formula  symmetry  system  theory  remark  result
Pca21-phase Hf₀.₅Zr₀.₅O₂ doped with 6.25% La and 6.25% Gd (cation-site basis) and containing 3.12% compensating O vacancies (O-site basis)  -  zero external stress, random alloy modelled by one Hf₁₄Zr₁₄La₂Gd₂O₆₂ SQS  HSE06  not checked against measurements  VRH bulk modulus 190 GPa; Hill shear modulus, G_H 87 GPa
the reaction Ru(dmpd)2* → Ru(CH3C(CH2)CHC(CH2)CH2)(dmpd)* + H* on Ru(10-15) precovered with 5.9 O per nm²  -  1.69 nm² cell, dmpd: 2,4-dimethylpentadienyl  harmonic transition-state theory on rev-vdW-DF2  this method missed its lab check on clean surfaces' barriers; the layer rearranges into a higher form than its reference, and a lower one may exist; the search may have missed a lower arrangement of the layer; may be too fast, as any rise to the separated fragments isn't counted  log10(k_1/s⁻¹), forward step, T = 200 °C 8.4; log10(k_1/s⁻¹), forward step, T = 300 °C 9.2; log10(k_1/s⁻¹), forward step, T = 400 °C 9.7; log10(s_r) at 300 °C, with s_r the reactive sticking coefficient without blocking by the layer 0.0
amorphous InGaZnO₄ generated with a cooling rate of 3 K/ps  -  O atom (neighbours Ga at 1.86 Å (which has 4 O), Ga at 1.86 Å (5 O), Zn at 1.93 Å (4 O)), no defects, quench #6  LAK ΔSCF on r²SCAN geometries  not checked against measurements; a learned potential made the glass  O 1s chemical shift in binding energy, referenced to the average of all O sites in the defect-free film 0.14 eV
the aqueous cleavage of the Si-O bond of Si(OSiH3)(OH)2-OH (a cluster model of SiO2) by HF with HCl  -  3 further explicit waters, etchant at 1 mol/L, its parts already together, associative path  LC-ωPBE-D3(BJ)/SMD//B3LYP-D4  this method missed its lab check  free energy of activation ΔG_act (25 °C, max. rise from reactants or any prior minimum) 60.3 kJ mol⁻¹; log10(k_Eyring/s⁻¹) per bond at 25 °C with 1 mol/L pre-associated etchant 2.2
perovskite BaTiO₃ with 2 K for Ba and 2 Ta for Ti per 8 formula units  -  unstressed Cm phase, single quasi-random configuration, pseudocubic frame with a ≤ b ≤ c  LDA  the same calculation in r2SCAN+rVV10 missed its lab check; the cell is polar, so this may be a frozen ferroelectric's response  ω_soft (E ∥ a) 160 cm⁻¹; soft-mode wavenumber along b 160 cm⁻¹; polar soft-mode frequency ω_SM along c 169 cm⁻¹; proportion of the ionic dielectric response along a arising from the soft phonon 0.10; soft-mode share of the b-axis lattice permittivity 0.10; ratio of the soft-mode dielectric strength to the ionic permittivity along c 0.46
Ir  Fm-3m  randomly placed Ga atoms on Ir sites, 12.0 per 100 lattice sites  LDA on PBEsol geometries  -  N(E_F) 0.86 states/(eV atom)
Ge(100)-(2×1):H with one H on each dimer atom  -  etch step (*Ge)2GeBr2 + Br(g) → (*Ge)GeBr3 + *Ge• (Br• breaking the Ge-Ge back bond; once the site has reacted with 1 HBr), 1.28 nm^2 surface supercell  r²SCAN+rVV10  the path was followed in a higher electronic state; without the halogen atom's spin-orbit coupling  zero-point contribution to the reaction energy, referenced to the separated reactants and taken to the product 0.01 eV
hafnium orthosilicate  I4₁/amd, no. 141  Co dopant on a Hf site, most stable configuration of each charge state  HSE06  not checked against measurements  relaxation volume in charge state 0 -3.1 Å³